Calculated properties

HfO₂(1̄11) (monoclinic, fluorinated surface, 18.3 F/nm²), reaction Hf* + 4 F* + 4 Hacac(g) → Hf vacancy + Hf(acac)4(g) + 4 HF(g) at a top Hf atom (originally bonded to already come out onto the surface, 6.3 Å from its site, and has 6 F), in a rebuilt form of the surface, 1.31 nm² cell by rev-vdW-DF2//r²SCAN+rVV10 (remark: r2SCAN+rVV10 missed its lab check on which materials etch; the surface has many rebuilt forms, and lower ones may exist; the surface is metastable, as it has a lower form) -> energy change of the overall reaction per etched atom 2.60 eV
Ta(NH₂)Cl₃(ads) → TaCl₃(ads) + NH₂(ads) on ε-TaN(101̄1) (N termination) by optB88-vdW//rev-vdW-DF2 (remark: this method puts whole depositions too far uphill) -> ΔE_rxn (species adsorbed separately) -0.49 eV
Pt_2 on bare wz-ZnO(101̄0), lowest form found, unreacted with the surface by r²SCAN+rVV10 (remark: this method missed its lab check) -> energy gain per atom on clustering of isolated adatoms (positive if clustering is favourable) 0.62 eV, binding energy of one atom to the rest of the adsorbed cluster, relative to an isolated adatom (positive if bound) 1.24 eV, energy per atom above the bulk-metal reference 2.40 eV, average energy per atom needed to remove all atoms of the cluster from the surface to vacuum as free atoms 3.71 eV
amorphous In-Ga-Zn-O (In:Ga:Zn = 2:2:1), Ga atom (bonded to 4 O; 3.66 Å from the defect) at interstitial H (charge -1; as H on metal; nearest metals Zn at 1.7 Å, Ga at 1.7 Å, Ga at 3.1 Å, Ga at 3.4 Å and Zn at 3.5 Å) by LAK on r²SCAN geometries (remark: such values missed their lab check; a learned potential made the glass; usually not the lowest form at this charge) -> nuclear quadrupole coupling constant C_Q of ⁷¹Ga 16.0 MHz